MS2 predicts that the (11$\bar{2}$0) face of barium titanium selenide BaTiSe$_{3}$ (space group No. 156) (9.0-Å-thick slab) (remark: doubtful: it includes the strain energy of another functional's geometry) has a γ$_{surf}$ of -0.04 J/m^2.
LDA gives cubic K$_{2}$GeF$_{6}$ (110) (11.6-Å-thick slab) (remark: doubtful: it includes the strain energy of another functional's geometry) a γ$_{surf}$ of 0.24 J/m^2.
SevenNet-l3i5 (machine-learned potential) gives the (001) face of molybdenum vanadium oxide Mo$_{2}$VO$_{6}$ (space group No. 136) (8.3-Å-thick slab) a γ$_{surf}$ of 1.59 J/m^2.
HISS gives the (110) face of Fe-Pt-Zn compound FePt$_{5}$Zn$_{4}$ (space group No. 123) (7.9-Å-thick slab) (remark: doubtful: it includes the strain energy of another functional's geometry) a γ$_{surf}$ of 1.85 J/m^2.
PET-OMat-S (machine-learned potential) gives the (010) face of Y-Cu-In compound Y$_{4}$CuIn (space group No. 11) (7.0-Å-thick slab) a γ$_{surf}$ of 0.92 J/m^2.
PBEsol predicts that Ga$_{4}$AlP$_{4}$Sb (010) (space group No. 8) (7.9-Å-thick slab) has a γ$_{surf}$ of 0.76 J/m^2.
PBEsol gives the (010) face of magnesium mercury zinc sulfide MgHgZnS$_{3}$ (space group No. 44) (8.0-Å-thick slab) a γ$_{surf}$ of 0.44 J/m^2.
HSE06 predicts that the (101) face of Rh-Sn compound RhSn$_{2}$ (space group No. 140) (10.6-Å-thick slab) (remark: doubtful: it includes the strain energy of another functional's geometry) has a γ$_{surf}$ of 0.91 J/m^2.
PBEsol gives the (110) face of Sc-Ag-In compound Sc$_{3}$AgIn$_{2}$ (space group No. 123) (9.5-Å-thick slab) a γ$_{surf}$ of 1.20 J/m^2.
BEEF-vdW gives the (11-20) surface of Ir3Co (space group R-3m) (4.0 Å film) (remark: doubtful: it includes the strain energy of another functional's geometry) a γ$_{surf}$ of 2.72 J/m^2.
MEAM (force field) gives the (11$\bar{2}$0) face of Pt-Ni compound Pt$_{3}$Ni$_{5}$ (space group No. 160) (6.6-Å-thick slab) a γ$_{surf}$ of 1.92 J/m^2.
HSEsol predicts that the (010) surface of Au4ZnGe (space group Fddd) (6.7 Å film) (remark: doubtful: it includes the strain energy of another functional's geometry) has a γ$_{surf}$ of 1.01 J/m^2.
r2SCAN+rVV10 gives the (11$\bar{2}$0) face of titanium carbide Ti$_{2}$C (space group No. 164) (9.1-Å-thick slab) a γ$_{surf}$ of 3.02 J/m^2.
r2SCAN predicts that Ti$_{2}$NbCN$_{2}$ (110) (space group No. 107) (4.3-Å-thick slab) has a γ$_{surf}$ of 1.57 J/m^2.
PBEsol gives the (110) face of indium gallium aluminum selenide In$_{2}$GaAlSe$_{6}$ (space group No. 15) (8.7-Å-thick slab) a γ$_{surf}$ of 0.41 J/m^2.
r2SCAN gives the (10$\bar{1}$0) face of Y-Ru-In compound Y$_{2}$RuIn$_{3}$ (space group No. 194) (15.0-Å-thick slab) a γ$_{surf}$ of 1.05 J/m^2.
r2SCAN gives the (110) face of Hf-Ti-Mo-Ni compound HfTiMoNi (space group No. 99) (4.5-Å-thick slab) a γ$_{surf}$ of 2.12 J/m^2.
rev-vdW-DF2 gives the (11$\bar{2}$0) face of hafnium zirconium titanium nitride HfZr$_{2}$TiN$_{4}$ (space group No. 156) (7.7-Å-thick slab) (remark: doubtful: it includes the strain energy of another functional's geometry) a γ$_{surf}$ of 2.80 J/m^2.
HISS gives the (10-10) surface of CaAg2Ga (space group R-3m) (6.5 Å film) (remark: doubtful: it includes the strain energy of another functional's geometry) a γ$_{surf}$ of 0.82 J/m^2.
HSE06 gives the (100) face of beryllium mercury telluride BeHg$_{3}$Te$_{4}$ (space group No. 121) (15.7-Å-thick slab) (remark: doubtful: the cells may differ in a second way, such as a distortion that only some of them made, so their differences needn't come from the stated change) a γ$_{surf}$ of 0.42 J/m^2.
HSE06 gives the (110) face of Mn-Cu-Ga compound MnCu$_{2}$Ga (space group No. 225) (4.1-Å-thick slab) (remark: doubtful: it includes the strain energy of another functional's geometry) a γ$_{surf}$ of 1.10 J/m^2.
PBEsol predicts that the (110) face of Sc-Hf-Cu-Ga compound ScHfCuGa (space group No. 216) (6.9-Å-thick slab) has a γ$_{surf}$ of 1.59 J/m^2.
LDA gives the (100) face of Pd-Au-Zn compound PdAu$_{2}$Zn$_{6}$ (space group No. 12) (4.2-Å-thick slab) (remark: doubtful: it includes the strain energy of another functional's geometry) a γ$_{surf}$ of 1.83 J/m^2.
HSE06 predicts that the (11$\bar{2}$0) face of Ba-Ni-Cu compound BaNiCu$_{2}$ (space group No. 160) (6.3-Å-thick slab) (remark: doubtful: it includes the strain energy of another functional's geometry) has a γ$_{surf}$ of 0.79 J/m^2.